At the r²SCAN+D3(BJ)-ATM level, a (110)-oriented Ca4Al2N surface in I41/amd, tetragonal (film thickness 8.5 Å) shows a work function φ of 2.7 eV.
At the r2SCAN level, a (110)-oriented NbMo2Pt surface in Ama2, orthorhombic (film thickness 6.1 Å) shows a work function φ of 4.2 eV.
At the PBEsol level, a (100)-oriented RhPt5 surface in Cmmm, orthorhombic (film thickness 3.9 Å) shows a work function φ of 5.8 eV.
At the r2SCAN level, a (001)-oriented YIrGa surface in Pnma, orthorhombic (film thickness 3.8 Å) shows a work function φ of 2.7 eV.
According to optPBE-vdW, a (10-11)-oriented Cu2Ni3Ge2 surface in R-3m, rhombohedral (film thickness 10.1 Å) has a work function φ of 4.9 eV.
At the HSE06 level, a (0001)-oriented Pt2NiCu9 surface in P-3m1, trigonal (film thickness 12.5 Å) (remark: doubtful: the k-mesh, or the interpolation on it, may be too coarse) shows a work function φ of 4.7 eV.
At the rMS-RPBEl level, a (001) film of Ta3Mo (about 11 Å thick ({332} on the underlying cubic axes), with W for the outermost Ta) shows a work function φ of 4.1 eV.
According to LDA, the (010) surface of Sr3InAlSi2 in Imm2 (11.9 Å film) has a work function φ of 2.5 eV.
According to r2SCAN, a slab model of the (10-10) surface of La3In2Ge (approximately 9 Å thick, indexed in the ordered unit cell, with Ga on the outermost In sites) has a work function φ of 2.8 eV.
At the vdW-DF-cx level, a (100)-oriented LaRuFeSi2 surface in I-4m2, tetragonal (film thickness 8.2 Å) shows a work function φ of 4.1 eV.
According to HISS, a (110)-oriented Fe3Pt2Pd surface in P4/mmm, tetragonal (film thickness 7.6 Å) has a work function φ of 4.6 eV.
At the r2SCAN level, a (010)-oriented TaSn2 surface in Fddd, orthorhombic (film thickness 7.3 Å) shows a work function φ of 4.2 eV.
According to r²SCAN+D3(BJ)-ATM+SOC, a (111)-oriented Mg6In2N surface in Fm-3m, cubic (film thickness 20.4 Å) has a work function φ of 3.9 eV.
At the mBEEF level, bromine incorporated on the selenium sublattice (Br_{Se}) in a sheet of PtSSe (1 in every 12 substituted) (remark: doubtful) shows a work function φ of 5.2 eV.
According to PBEsol, a (11-20)-oriented ordered Ba0.75Sr0.25 surface in P-6m2, hexagonal (film thickness 8.6 Å) has a work function φ of 2.4 eV.
According to HISS, a (110)-oriented Hf3RuPd2 surface in P4/mmm, tetragonal (film thickness 9.0 Å) has a work function φ of 4.0 eV.
At the PBEsol level, a (100)-oriented Mg2ZnN2 surface in C2/m, monoclinic (film thickness 4.6 Å) (remark: doubtful) shows a work function φ of 4.1 eV.
At the HSEsol level, the (100) surface of V2RhGa in I4/mmm (6.2 Å film) shows a work function φ of 4.6 eV.
At the PBEsol level, a (010)-oriented Sc6Zn5Si surface in Cmmm, orthorhombic (film thickness 7.0 Å) shows a work function φ of 4.0 eV.
According to HSE06, a (110)-oriented Fe4Ge surface in I4/m, tetragonal (film thickness 13.1 Å) (remark: doubtful) has a work function φ of 3.7 eV.
At the PBEsol level, nitrogen incorporated on the sulfur sublattice (N_{S}) in a sheet of HfSn2S2Se4 (1 in every 6 substituted) shows a work function φ of 6.0 eV.
According to HSE06, a slab model of the (0001) surface of Fe2Al (~10 Å thick ({111} of the parent cubic lattice), outermost Fe replaced by Mn) (remark: doubtful) has a work function φ of 3.6 eV.
According to HISS, a neutral tantalum-on-cobalt antisite (Ta_{Co}) in a sheet of PdCo2Ta4Se12 (38-atom supercell) (remark: doubtful: the k-mesh, or the interpolation on it, may be too coarse) has a work function φ of 5.1 eV.
At the PBEsol level, the (100) surface of Y5TeSe5 in C2/m (12.2 Å film) shows a work function φ of 3.3 eV.
According to HSE06, a (110)-oriented ScZrRuCo surface in F-43m, cubic (film thickness 11.2 Å) has a work function φ of 4.0 eV.
According to HSE06, the (11-20) surface of Co2Ni2InSb in P-6m2 (6.4 Å film) (remark: not the ground state; doubtful) has a work function φ of 4.5 eV.
According to HSE12s, the (001) surface of RuNiSi in Pnma (10.4 Å film) has a work function φ of 4.7 eV.
According to r2SCAN, the (10-11) surface of CoPt2Cu2 in R-3m (6.9 Å film) has a work function φ of 5.0 eV.
In the lab, ZrN (Fm-3m) shows a work function of 3.9 eV. At the AM05 level, a (110)-oriented rock-salt ZrN surface in Fm-3m, cubic (film thickness 9.7 Å) shows a work function φ of 2.1 eV.
According to PBEsol, the (100) surface of Ni3Cu2Al5 in Cmmm (8.1 Å film) has a work function φ of 4.7 eV.
According to rev-vdW-DF2, a (010)-oriented ZrTiPt2Si2 surface in Pmc21, orthorhombic (film thickness 22.3 Å) has a work function φ of 4.1 eV.
According to PBEsol, a (110)-oriented MgTaRh2 surface in P4/mmm, tetragonal (film thickness 6.4 Å) has a work function φ of 4.5 eV.